Computed values

DFT-PBEsol run on Sc5SiSe2S2 (space group C2/m) finished: density of states within about 0.4 eV of the Fermi level = 0.433 states/eV per atom, shear modulus (Hill average) = 56.68 GPa, Young's modulus (Hill average) = 141.6 GPa, highest zone-centre vibration of the computed cell = 377.1 cm⁻¹, energy of mixing from Sc5SiSe4 and Sc5SiS4 in the I4/m structure = 9.181 meV/atom, Poisson's ratio (Hill average) = 0.249
DFT (r2SCAN) run on cubic IrSn2 (space group Fm-3m), substitutional silver on the tin site, 1/16 substitution finished: density of states within about 0.4 eV of the Fermi level = 0.460 states/eV per atom
DFT (LDA) run on trigonal BaBi2O6(10-11) (space group P-31m), film thickness 7.4 Å finished: surface energy = 0.80 J/m2
DFT-PBEsol run on rhombohedral In7As4Sb3 (space group R3), substitutional silicon on the arsenic site (site 2 of 2), 1/8 substitution finished: substitution energy = 1.32 eV
DFT-PBEsol run on tetragonal Zr2Si2TeSe (space group P4mm) finished: density of states within about 0.4 eV of the Fermi level = 0.179 states/eV per atom, shear modulus (Hill average) = 65.44 GPa, Young's modulus (Hill average) = 156.9 GPa, elastic constant C11 = 219.2 GPa, elastic constant C12 = 56.35 GPa, elastic constant C13 = 58.84 GPa
r²SCAN+D3(BJ) run on HfTi2Te6, two-dimensional crystal finished: work function = 4.98 eV
DFT-PBEsol run on tetragonal MgHf3Pd12 (space group P4/mmm), substitutional cobalt on the palladium site (site 1 of 5), 1/24 substitution finished: substitution energy = 1.27 eV
mBEEF run on Mg3Ru2Ga3 (space group P-62m), Co substituting for Ru, 1 in 6 finished: density of states within about 0.4 eV of the Fermi level = 0.474 states/eV per atom